Computed values

Mg3P2 (Ia-3), no spin by r²SCAN+rVV10 -> theoretical density 2.08 g/cc, cohesive energy of the solid 3.32 eV/atom [experimental value: Mg3P2 (Ia-3): density 2.055 g/cm³]